A (011̄8) slab of Li₃Rh₂Bi₂ [R3m] was studied in r²SCAN, where its surface energy σ equals 0.8 J/m^2.
ScVSi [Immm] was studied in r2SCAN+rVV10, where its shear elastic modulus equals 64 GPa and its elastic modulus equals 158 GPa.
Within r²SCAN, a (101) slab of schiavinatoite (NbBO₄) is found to have a surface energy σ of 0.9 J/m^2.
WRu₂Be [Fm3̄m] was studied in r²SCAN, where its magnetic moment per atom equals 0.0 μB/atom.